## Ta3Al5 [Cmmm, No. 65]
GAM results
density of states within about 0.2 eV of the Fermi level: 0.493 states/eV per atom
shear modulus (Hill average): 84.54 GPa
Young's modulus (Hill average): 215.5 GPa
Poisson's ratio (Hill average): 0.275
longitudinal speed of sound in a polycrystal: 5.570 km/s
transverse speed of sound in a polycrystal: 3.104 km/s

## Ti2RhPtGa2 [P-6m2, No. 187], +0.8% isotropic strain within the (0001) plane
v2-sregTM results
density of states within about 0.2 eV of the Fermi level: 0.582 states/eV per atom